[HSE06] MgMnSe2 in P-4m2: theoretical Eg = 2.54 eV
[HSE06] ordered SnS₀.₂Te₀.₈ in Imm2, +1.5% (100) biaxial strain: theoretical Eg = 0.32 eV
[DD-RSH-CAM] C₁₂H₁₂N₂Te₂ in P1̄: theoretical Eg = 3.13 eV
[HSE06] Hf₆NO in P3̄, (0001)-plane biaxial strain: +2%, cell clamped out of plane: theoretical Eg = 0.00 eV
[PBEsol+DMFT] Ru₃Rh₂NiAl₂ in P4/mmm: theoretical Eg = 0.00 eV
[vdW-DF-cx] Fe₆O in P3̄1m: theoretical Eg = 0.00 eV
[TASK] InAl4PSb4 in I-4, at 0.5 GPa: theoretical Eg = 1.99 eV
[HSEsol] face-centered cubic gold, +2.4% strain along [110], no Poisson relaxation: theoretical Eg = 0.00 eV [measured: unstrained Au (Fm-3m): band gap 0 eV (a metal, no gap)]
[HSE06] Tl₂AgSb in Amm2, at p = 0.5 GPa: theoretical Eg = 0.00 eV
[rMS-RPBEl] ZnGeO₃ (zinc metagermanate) in R32: theoretical Eg = 1.64 eV
[r²SCAN] Zn₄O₃S in I4̄2m, +1.6% strain along [110], no Poisson relaxation: theoretical Eg = 1.28 eV
[GGA-PBEsol] Mn3Si in Pm-3n, spins alternating (111) planes: theoretical Eg = 0.00 eV [measured: Mn3Si (Fm-3m): band gap 0 eV (metallic, no gap)]
[HISS] C16H4Cl4As4 in P-1, at 1.5 GPa: theoretical Eg = 0.00 eV
[HSE06] MnCoAl in I4mm: theoretical Eg = 0.00 eV
[TASK] Co₂PdSi₂ in P4/mbm, (100)-plane biaxial strain: +2.4%, cell clamped out of plane: theoretical Eg = 0.00 eV
[HSE06] CsRb₃Pd₂H₈ in P4̄, at p = 4 GPa: theoretical Eg = 4.26 eV
[evGW0@r²SCAN] AgAuCl₄ (silver tetrachloroaurate) in C2/m, ε_[001] = +1.5%, uniaxial: theoretical Eg = 3.13 eV
[HSE06] TiRuNiSi₃ in R3m: theoretical Eg = 0.00 eV
[HSE06] Te (tellurium) in P3₁21, applied [112̄0]–[11̄00] shear of +1.8%: theoretical Eg = 0.95 eV [measured: unstrained Te (P3121): band gap 0.34 eV (crystalline Te)]
[HSE06] ZrSi5N8 in I-4: theoretical Eg = 4.66 eV
[HSE06] TiFeNiGa in F4̄3m (remark: not the ground state; doubtful): theoretical Eg = 0.00 eV
[HSE06] KFeO₃ in R3̄: theoretical Eg = 2.31 eV
[rev-vdW-DF2] KOsOCl₄ in C2/m, ε_[010] = -0.8%, uniaxial: theoretical Eg = 0.00 eV
[HSE06] WPdTe₃Se in P3m1: theoretical Eg = 0.00 eV